DFT results

formula & case & method & average Bader charge of Al [e] & average Bader charge of Sc [e] & average Bader charge of N [e] & average Bader charge of As [e] \\
\hline
held-flat layered hexagonal Al0.67Sc0.33N with As on the anion site at 8.33% occupancy & unstressed, disorder represented by a single Al32Sc16N44As4 quasirandom cell & r2SCAN+rVV10 & 2.49 & 1.84 & -2.31 & -1.92 \\